{"compound": "Ni3CuGa2", "space_group": "P4/mmm", "method": "r2SCAN", "C_abs/V of a small sphere in water (400–700 nm) [μm²/μm³]": 25, "C_abs/V of a small sphere in water (700–1350 nm) [μm²/μm³]": 5.6}
{"compound": "BiY2Se", "space_group": "R-3m, No. 166", "method": "r2SCAN+rVV10", "C_abs/V of a small sphere in water (400–700 nm) [μm²/μm³]": 13, "C_abs/V of a small sphere in water (700–1350 nm) [μm²/μm³]": 12}
{"compound": "CuRhNiGe", "space_group": "F-43m, No. 216", "method": "r2SCAN", "C_abs/V of a small sphere in water (400–700 nm) [μm²/μm³]": 20, "C_abs/V of a small sphere in water (700–1350 nm) [μm²/μm³]": 6.5}
{"compound": "Pd3Sn2P", "space_group": "Cmc21", "method": "r2SCAN", "C_abs/V of a small sphere in water (400–700 nm) [μm²/μm³]": 14, "C_abs/V of a small sphere in water (700–1350 nm) [μm²/μm³]": 4.5}
{"compound": "GaIrV6", "space_group": "Pm-3, No. 200", "method": "r2SCAN", "C_abs/V of a small sphere in water (400–700 nm) [μm²/μm³]": 10, "C_abs/V of a small sphere in water (700–1350 nm) [μm²/μm³]": 2.9}
{"compound": "Ga2Ni3Sc", "space_group": "P6/mmm, No. 191", "method": "r2SCAN", "C_abs/V of a small sphere in water (400–700 nm) [μm²/μm³]": 19, "C_abs/V of a small sphere in water (700–1350 nm) [μm²/μm³]": 5.2}
{"compound": "IrNiW2", "space_group": "Pmm2, No. 25", "method": "r2SCAN", "C_abs/V of a small sphere in water (400–700 nm) [μm²/μm³]": 9.0, "C_abs/V of a small sphere in water (700–1350 nm) [μm²/μm³]": 4.4}
{"compound": "In2ZnCa2", "space_group": "C2/m, No. 12", "method": "r2SCAN", "C_abs/V of a small sphere in water (400–700 nm) [μm²/μm³]": 22, "C_abs/V of a small sphere in water (700–1350 nm) [μm²/μm³]": 5.4}
{"compound": "La2Au6Sn", "space_group": "P-3m1", "method": "r2SCAN", "C_abs/V of a small sphere in water (400–700 nm) [μm²/μm³]": 23, "C_abs/V of a small sphere in water (700–1350 nm) [μm²/μm³]": 4.9}
{"compound": "Nb2BAs", "space_group": "P63/mmc", "method": "r2SCAN", "C_abs/V of a small sphere in water (400–700 nm) [μm²/μm³]": 11, "C_abs/V of a small sphere in water (700–1350 nm) [μm²/μm³]": 4.8}
{"compound": "Rh4Mg4Ca3", "space_group": "Immm, No. 71", "method": "r2SCAN", "C_abs/V of a small sphere in water (400–700 nm) [μm²/μm³]": 18, "C_abs/V of a small sphere in water (700–1350 nm) [μm²/μm³]": 5.5}
{"compound": "PdMgSrGe2", "space_group": "I-4m2, No. 119", "method": "r2SCAN", "C_abs/V of a small sphere in water (400–700 nm) [μm²/μm³]": 16, "C_abs/V of a small sphere in water (700–1350 nm) [μm²/μm³]": 11}
{"compound": "InPdY", "space_group": "P-62m, No. 189", "method": "r2SCAN", "C_abs/V of a small sphere in water (400–700 nm) [μm²/μm³]": 17, "C_abs/V of a small sphere in water (700–1350 nm) [μm²/μm³]": 6.6}
{"compound": "PdAuO2", "space_group": "P63/mmc", "method": "r2SCAN", "C_abs/V of a small sphere in water (400–700 nm) [μm²/μm³]": 12, "C_abs/V of a small sphere in water (700–1350 nm) [μm²/μm³]": 10}
{"compound": "V2Ti2C3", "space_group": "C2/m, No. 12", "method": "r2SCAN", "C_abs/V of a small sphere in water (400–700 nm) [μm²/μm³]": 13, "C_abs/V of a small sphere in water (700–1350 nm) [μm²/μm³]": 5.0}
{"compound": "EuPb2Bi", "space_group": "P4/mmm", "method": "r2SCAN+rVV10", "C_abs/V of a small sphere in water (400–700 nm) [μm²/μm³]": 15, "C_abs/V of a small sphere in water (700–1350 nm) [μm²/μm³]": 2.8}
{"compound": "GaNi9Mn2", "space_group": "P4/mmm, No. 123", "method": "r2SCAN", "C_abs/V of a small sphere in water (400–700 nm) [μm²/μm³]": 13, "C_abs/V of a small sphere in water (700–1350 nm) [μm²/μm³]": 4.7}
{"compound": "Al5MgSc2", "space_group": "Amm2, No. 38", "method": "r2SCAN", "C_abs/V of a small sphere in water (400–700 nm) [μm²/μm³]": 12, "C_abs/V of a small sphere in water (700–1350 nm) [μm²/μm³]": 4.3}
{"compound": "Fe2TiIn", "space_group": "P4/mmm", "method": "r2SCAN", "C_abs/V of a small sphere in water (400–700 nm) [μm²/μm³]": 17, "C_abs/V of a small sphere in water (700–1350 nm) [μm²/μm³]": 5.4}
{"compound": "Pd5Ba2Ge4", "space_group": "Cmce, No. 64", "method": "r2SCAN", "C_abs/V of a small sphere in water (400–700 nm) [μm²/μm³]": 21, "C_abs/V of a small sphere in water (700–1350 nm) [μm²/μm³]": 7.1}
{"compound": "Co3Fe2", "space_group": "C2/m, No. 12", "method": "r2SCAN", "C_abs/V of a small sphere in water (400–700 nm) [μm²/μm³]": 15, "C_abs/V of a small sphere in water (700–1350 nm) [μm²/μm³]": 5.4}
{"compound": "Mn4MoW", "space_group": "F-43m, No. 216", "method": "r2SCAN", "C_abs/V of a small sphere in water (400–700 nm) [μm²/μm³]": 9.2, "C_abs/V of a small sphere in water (700–1350 nm) [μm²/μm³]": 3.1}
{"compound": "Ca2RhSi3", "space_group": "Fmmm", "method": "r2SCAN", "C_abs/V of a small sphere in water (400–700 nm) [μm²/μm³]": 19, "C_abs/V of a small sphere in water (700–1350 nm) [μm²/μm³]": 6.2}
{"compound": "AlV3", "space_group": "P4/mmm, No. 123", "method": "r2SCAN", "C_abs/V of a small sphere in water (400–700 nm) [μm²/μm³]": 11, "C_abs/V of a small sphere in water (700–1350 nm) [μm²/μm³]": 3.5}
{"compound": "Tc3Pt", "space_group": "P63/mmc", "method": "r2SCAN", "C_abs/V of a small sphere in water (400–700 nm) [μm²/μm³]": 5.1, "C_abs/V of a small sphere in water (700–1350 nm) [μm²/μm³]": 2.7}
{"compound": "Au8Pd6Mg", "space_group": "R-3, No. 148", "method": "r2SCAN", "C_abs/V of a small sphere in water (400–700 nm) [μm²/μm³]": 17, "C_abs/V of a small sphere in water (700–1350 nm) [μm²/μm³]": 5.7}
{"compound": "PdMg4La", "space_group": "Pmma, No. 51", "method": "r2SCAN", "C_abs/V of a small sphere in water (400–700 nm) [μm²/μm³]": 23, "C_abs/V of a small sphere in water (700–1350 nm) [μm²/μm³]": 4.6}
{"compound": "VBaO3", "space_group": "Pm-3m, No. 221", "method": "r2SCAN+U", "C_abs/V of a small sphere in water (400–700 nm) [μm²/μm³]": 9.6, "C_abs/V of a small sphere in water (700–1350 nm) [μm²/μm³]": 17}
{"compound": "Al6Au3La2", "space_group": "P-62m, No. 189", "method": "r2SCAN", "C_abs/V of a small sphere in water (400–700 nm) [μm²/μm³]": 14, "C_abs/V of a small sphere in water (700–1350 nm) [μm²/μm³]": 6.5}
{"compound": "ReDy2C2", "space_group": "Pnma, No. 62", "method": "r2SCAN", "C_abs/V of a small sphere in water (400–700 nm) [μm²/μm³]": 15, "C_abs/V of a small sphere in water (700–1350 nm) [μm²/μm³]": 6.6}
{"compound": "PtY6Te3S2", "space_group": "C2/m, No. 12", "method": "r2SCAN+rVV10", "C_abs/V of a small sphere in water (400–700 nm) [μm²/μm³]": 16, "C_abs/V of a small sphere in water (700–1350 nm) [μm²/μm³]": 12}
{"compound": "InY2Ge2", "space_group": "P4/mbm, No. 127", "method": "r2SCAN", "C_abs/V of a small sphere in water (400–700 nm) [μm²/μm³]": 13, "C_abs/V of a small sphere in water (700–1350 nm) [μm²/μm³]": 4.5}